First-principles data

1. tetradymite Bi<sub>2</sub>Te<sub>2</sub>S: r²SCAN+D4 energy of formation -0.34 eV per atom